DFT results

Compound & System & Method & Remark & ¹⁷⁷Hf Fermi contact hyperfine interaction [MHz] & ¹⁷⁷Hf anisotropic hyperfine parameter b (A∥ = a + 2b) [MHz] \\
\hline
monoclinic HfO$_{2}$ & Al on the Hf site neighboring F on the O site, charge +1, spin 1/2, on the O site with 3 Hf at a mean 2.08 Å, about C1 symmetry, nucleus: Hf with 7 O at 2.02 to 2.28 Å, 2.12 Å from the atom with the most spin & DFT-HSE06 & a lower, rearranged state exists; the isotropic part lacks core polarization & -22.4 & -0.80 \\